DFT results

We ran rev-vdW-DF2 on the band of the Ge-O stretch of OH bonded to Ge (2 modes per cell) at the reacting site before the step O-H* + Hf(NEtMe)4 → O-Hf(NEtMe)3* + HNEtMe on Ge(100)-(2×1), with one OH and one H on each dimer, and every OH on the same side of the row (1.3 nm² cell) (remark: not checked against measurements) and found that its infrared intensity I⊥ (per cell, field perpendicular to the surface plane) is 49 km/mol.
When LuAgSn [P6_3mc] (r2SCAN structure) is calculated with r2SCAN+SOC, the vF (Fermi-surface average) is 6.16 ×10⁵ m/s.
We ran rev-vdW-DF2 on atomic N adsorbed on Si-terminated ZrSi2(021) (axes c < a < b) (remark: this method missed its lab check) and found that its formation energy ΔEf with respect to gaseous NH3 and H2 is -0.39 eV.
We ran HSE06 (partly with r2SCAN force constants) + T-matrix and Boltzmann transport on Er on In's site in ZnInGaO4 [R3m] (ordered model, neutral, 1e20 defects/cm³, 300 K, relaxation-time approximation) (remark: the same calculation in r2SCAN missed its lab check; the real, disordered material conducts heat much less well) and found that its phonon frequency at 50% cumulative lattice thermal conductivity is 1.7 THz and its phonon mean free path at 50% cumulative thermal conductivity is 180 nm.
When gaseous AlMe2(CH2SiMe3) (name: dimethyl(trimethylsilylmethyl)aluminium) is calculated with ωB97M-V//ωB97X-D3(BJ), the VIE is 9.06 eV and the first adiabatic ionization energy is 8.21 eV.
When the etch step *WOCl2 + *Cl → WOCl3(g) (the W is an adatom, and takes Cl from the terrace) on W(110) with 3.5 Cl per nm² on its terrace (1.13 nm² cell) is calculated with RPBE//r2SCAN+rVV10 (remark: not checked against measurements; the product is barely a minimum), the reaction energy excluding product desorption is 0.65 eV.
When In_Ga in GaN (in the growth that favours it most, with chemical potentials relative to the elements of 0 eV for In and -0.27 eV for Ga) is calculated with r2SCAN with HSE06 band edges (remark: not checked against measurements), the energy of formation for net charge 0 with the electron chemical potential at the VBM is 1.25 eV and the formation energy with the Fermi level at midgap is 1.25 eV.
We ran harmonic transition-state theory on optB88-vdW//rev-vdW-DF2 on HCO* -> CO* + H* on PtSi(011) with Si termination, in the b < a < c setting (remark: the same calculation in rev-vdW-DF2 missed its lab check on barriers) and found that its log10 of the forward rate constant in s⁻¹ at 200 °C is 8.1, its log10 of the forward rate constant in s⁻¹ at 300 °C is 9.3, its log10 of the forward rate constant in s⁻¹ at 400 °C is 10.1 and its log10 of the reverse rate constant in s⁻¹ at 300 °C, per site at unit coverages is 6.4.
When Hf0.5Zr0.5O2 in the tetragonal P42/nmc structure with Y replacing 12.5% of the cations, charge-balanced by vacancies on 3.12% of the O sites (clamped to the polar phase's (001) plane at +2% biaxial strain, in its own lowest orientation, one quasi-random Hf14Zr14Y4O62 cell) is calculated with r²SCAN (remark: not checked against measurements; the tetragonal cell is distorted, and is tetragonal only on average), the pseudocubic lattice parameter, shortest axis is 5.090 angstrom, the intermediate pseudocubic lattice parameter is 5.192 angstrom and the long-axis lattice parameter of the pseudocubic cell is 5.378 angstrom.
We ran PBEsol with a finer k-mesh on r2SCAN+rVV10 geometries on a shorted capacitor of polar (Pca21) Hf0.5Zr0.5O2 (001) between Mo(110) electrodes (8 cation planes thick, ordered alloy, bcc Mo strained to fit the film, abrupt single-domain model, polarization counted from cubic fluorite, with Ta in place of all the outermost cations and 1/2 O added for each outermost cation at its top interface, at the top electrode) (remark: the same calculation in r2SCAN+rVV10 missed its lab check; includes any change in the interface's bonding) and found that its electron barrier change ΔΦn upon polarization switching (away from the electrode minus toward it) is 0.70 eV.
We ran ωB97X-D3(BJ) on the reactant complex of the gas-phase oxidative addition RhCl(CO) + HI → RhHClI(CO) (triplet) and found that its relative entropy at 298 K and 1 bar (vs. separated reactants) is -109.9 J/(mol K), its net charge of the first reactant fragment from Hirshfeld population analysis is -0.18 e and its Nα − Nβ on the first reactant fragment is 1.88.
We ran r2SCAN+rVV10 + harmonic transition-state theory on rescaled r2SCAN geometries and vibrations on F_i migration in Pd2Si [P-62m] (in the fastest direction, along [001], under 1 bar of F2, as if the solution stayed dilute and no compound formed) (remark: not checked against measurements; beyond the dilute limit, so only a formal value) and found that its log₁₀ of the permeability Φ (atoms m⁻¹ s⁻¹) at 100 °C is 16.5, its log₁₀ of the permeability Φ (atoms m⁻¹ s⁻¹) at 400 °C is 17.3 and its log₁₀ of the permeability Φ (atoms m⁻¹ s⁻¹) at 800 °C is 17.7.
We ran r²SCAN on one impact of a neutral 25 eV Ar atom on Cl:Si0.5Ge0.5(100)-2×1 with one terminal Cl on each of the two atoms of every dimer (incident along the normal, on a line that passes 0.53 Å from Cl 2.0 Å above the top and 1.22 Å from Ge at the top, slab at 0 K) (remark: not checked against measurements; one trajectory, not a mean) and found that its E(relaxed slab) + E(departed species at rest) − E(initial slab) − E(free projectile) is 4.77 eV.
When Si3Ge (space group P-4m2) in which Al replaces 0.694% of the Si atoms (2.5×10²⁰ cm⁻³) (ordered alloy, periodic array of neutral dopants, site beside 2 Si and 2 Ge, at the undoped r2SCAN lattice, a competing form, moved to the site beside 4 Si, site symmetry -42m) is calculated with r²SCAN (remark: not checked against measurements), the energy relative to the preferred form with site symmetry mm2 is 0.18 eV, the average bond length around Al is 2.418 angstrom and the Al displacement from the substitutional site is 0.00 angstrom.
We ran GGA-PBEsol on the band of the rock of CH3 bonded to Si (mixed with the antisymmetric Si-C stretch of CH3 bonded to Si; the 3rd highest in wavenumber of 3 such; one mode per cell) at the reacting site before the step O-H* + O-SiMe2(NMe2)* → (O)2SiMe2* + HNMe2 (earlier: SiMe2(NMe2)2 binds at O-H and loses NMe2 as HNMe2) on amorphous SiO2 surface with 4.1 OH groups per nm² (1.5 nm² cell) (remark: such values missed their lab check in r2SCAN+rVV10; one small patch, and a learned potential made the glass) and found that its ν̃_harm is 665 cm-1.
When the Ir(acac)(CO)2/purge/SiH2Cl2/purge thermal ALD sequence for IrSi on IrSi(011) (Si termination, axes b < a < c) (doses: 10 Pa for 2 s then 100 Pa for 10 s, with 5 s purges, acac: acetylacetonate) is calculated with a mean-field microkinetic model on RPBE//rev-vdW-DF2 (worse than guessing on published processes) (remark: this model missed its lab check; growth from the precursor alone may be false; the precursor already loosens a ligand as it lands; the model has no sink for the precursor's carbon, so any that stays limits growth; some by-products' volatility is assumed; saturation is unsure, as dense layers rebuild the surface; no growth of IrSi, with solid SiO2 favoured; that may be false, as this functional puts deposition too far uphill), the net Ir deposition per ALD cycle at 100 °C is 0.00 atoms/nm², the net Si deposition per ALD cycle at 100 °C is 0.00 atoms/nm², the net Ir deposition per ALD cycle at 200 °C is 0.00 atoms/nm² and the net Si deposition per ALD cycle at 200 °C is 0.00 atoms/nm².
We ran ωB97M-V/C-PCM//B3LYP-D4 on the aqueous cleavage of the Si-N bond of SiF3-NHSiH3 (a cluster model of silicon nitride) by F⁻ (1 further explicit water, etchant at 1 mol/L, associative path) (remark: this method missed its lab check; another path, with a much lower barrier, may be taken instead; with so few waters the separated reactants lie too high, so the etchant seems too reactive; ωB97M-V's Si-N barriers are far below those from measured etch rates) and found that its Gibbs free energy barrier at 25 °C (largest rise from the reactants or any preceding minimum) is 67.8 kJ/mol and its log10(k_Eyring/s⁻¹) per bond at 25 °C with 1 mol/L etchant is 0.9.
We ran r2SCAN+rVV10 on wurtzite AlN with Mg on 8.33% of the cation sites and V on 4.17% of the cation sites (stress-free, one quasi-random Al42Mg4V2N48 cell, single domain) (remark: not checked against measurements) and found that its stress-form piezoelectric constant (e33) is 1.56 C m⁻², its stress-form piezoelectric constant (e31) is -0.57 C m⁻², its stress-form piezoelectric constant (e15) is -0.28 C m⁻² and its e31,eff of a substrate-clamped thin film is -1.09 C m⁻².
When the reaction O-H* + HfCl4 → O-HfCl3* + HCl on OH-terminated amorphous HfO2 (6.7 OH nm⁻²) (1.19 nm² cell) is calculated with r2SCAN+rVV10 (remark: one patch of a glass that a learned potential made), the interatomic distance across the newly formed Hf–O bond in the relaxed product is 1.88 angstrom.
When the acid dissociation [TiF(OH)3(H2O)2] ⇌ [TiF(OH)4]⁻ + H2O + H⁺ in aqueous solution is calculated with PBE0-D3(BJ)/SMD//B3LYP-D4 with no outer waters and a literature proton hydration energy (remark: the same calculation in ωB97M-V/SMD missed its lab check; the method's mean absolute error on like measurements is 4.1 log units), the pK_a at 25 °C is 6.7.
When the reactant adduct in the vapor-phase protolysis step InF3 + N2H4 → In(NH2NH)F2 + HF (singlet) is calculated with ωB97X-D3(BJ), the H-F bond distance (bond that forms during the reaction) is 2.10 angstrom and the H-F Mayer bond order (bond formed by the reaction) is 0.04.
When a short-circuited NiSi2(111)/ZrO2(111)/NiSi2(111) capacitor with a ferroelectric Pca2_1 film and Si-terminated electrodes (6 cation planes thick, fluorite-type NiSi2 strained to fit the film, abrupt single-domain model, polarization counted from cubic fluorite) is calculated with PBEsol on r2SCAN+rVV10 geometries (remark: not checked against measurements; the electrode is strained by up to 5.6%), the Ez in the film (+z along the out-of-plane polarization) is 2.4 MV/cm.
When the initial uptake of trichloro(cyclopentadienyl)hafnium after the inhibitor bis(dimethylamino)dimethylsilane (100 Pa; a layer with a one-molecule gap in each cell wherever it stays) on pristine W(110) compared with an amorphous Si3N4 surface carrying 4.3 NH2 and 4.3 NH groups per nm² (precursor at 10 Pa) is calculated with transition-state theory on optB88-vdW//r2SCAN+rVV10 (no better than guessing on published processes) (remark: r2SCAN+rVV10 missed its lab check on sticking probabilities; first steps on ideal surfaces, not a film's selectivity; one patch of a glass that a learned potential made; the slab has a lower form; this approach missed its lab check on selectivity; uptake on W(110) may be too high), the log10 of the W(110)/Si3N4 uptake rate ratio at 150 °C is 0.4, the log10 of the W(110)/Si3N4 uptake rate ratio at 250 °C is 1.5 and the log10 of the W(110)/Si3N4 uptake rate ratio at 350 °C is 2.3.
We ran BEEF-vdW on rescaled rev-vdW-DF2 geometries on one silver atom incorporated on the cobalt sublattice of CoSi at 0.9 Å below the Co/Si-terminated (100) face (Ag relaxes off the site) (remark: the same calculation in rev-vdW-DF2 missed its lab check on pure metals) and found that its E_segr from a like site at 4.3 Å depth to this site (negative if exothermic) is -1.75 eV.